DFT results

Crystal & Symmetry & System & Theory & Result \\
\hline
K$_4$ZnSb$_2$ & R$\bar{3}$m & - & vdW-DF-cx & bulk modulus 15 GPa \\
WO2Cl2 & Pmc21 & -3% biaxial strain in the (100) plane & r2SCAN+rVV10 & lowest zone-centre optic mode frequency (negative when imaginary) 39.92 cm^-1 \\